{"formula": "monoclinic ReMo₃TaS₁₀", "sg": "Cm", "xc": "PET-MAD-S 1.6+D3(BJ) (machine-learned potential)", "bulk modulus K [GPa]": 55}
{"formula": "tetragonal Pd₂CrV₅", "sg": "P-4m2", "xc": "PBEsol", "bulk modulus K [GPa]": 202}
{"formula": "cubic ordered Ta₀.₇₅Nb₀.₂₅Co₂Al", "sg": "Pm-3m", "xc": "MACE-MPA-0 (machine-learned potential)", "bulk modulus K [GPa]": 232}
{"formula": "trigonal ordered W₀.₅Mo₀.₅Ru₃", "sg": "P-3m1", "xc": "PET-OMAD-S (machine-learned potential)", "bulk modulus K [GPa]": 304}